Computed values

| compound | case | functional | remark | ¹⁷O quadrupole coupling C_Q (eQV_zz/h) [MHz] | EFG asymmetry parameter η |
|---|---|---|---|---|---|
| amorphous InGaZnO4 of low density (5.24 g/cm³) | O atom (bonded to 2 In and 1 Ga; 2.86 Å from the defect) at an O vacancy holding one H (charge +1; as H on metal; the missing O was bonded to 2 In and 1 Ga; nearest metals In at 2.0 Å, Ga at 2.0 Å, In at 2.1 Å, Ga at 3.0 Å and In at 3.5 Å) | r2SCAN | such values missed their lab check; a learned potential made the glass | 3.27 | 0.09 |